DFT results

Within r2SCAN meta-GGA, SrRhPb (C2/m) is found to have a bulk modulus of 46 GPa.
Al24Ga7NiN32 (Cm) was studied in r2SCAN meta-GGA (remark: the magnetic order is undecided), where its maximum magnetic moment on an individual atom equals 1.72 μ_B, its saturation magnetisation μ_0M_s equals 0.05 T and its ferromagnetic stabilization energy relative to the lowest competing magnetic order equals 0.0 meV per magnetic atom.
A neutral Ag vacancy in BiAg3Te4 (P-1) (silver-rich environment) was studied in r2SCAN+rVV10, where its defect formation enthalpy ΔHf equals 0.25 eV.
Within r2SCAN+D4, HgZn2Se3 (Cc) is found to have a bulk modulus of 62 GPa.
Within r2SCAN meta-GGA, MgCu6Al6 (Immm) is found to have a mean E_vac for a set of vacancies of 0.79 eV.
ZnNa2GeO4 (Pc) was studied in QSGW, where its theoretical band-gap energy equals 7.44 eV.
Sr3Al3N5 (P-1) was studied in HSE06 hybrid DFT, where its theoretical Eg (direct) equals 3.60 eV.
The (102) surface plane of CoFeB2 (Pmc21) was studied in r2SCAN meta-GGA (remark: on the FeB side of (102), O next to Fe, H to B, Co and Fe), where its dissociation barrier of adsorbed H2O (r2SCAN) equals 1.10 eV, its r2SCAN E_act for surface dissociation of H2O (gas-phase initial state) equals 0.47 eV, its final-state energy for H2O dissociation onto adjacent sites (r2SCAN) equals -0.16 eV and its H2O dissociation TS energy (r2SCAN) equals 0.475 eV.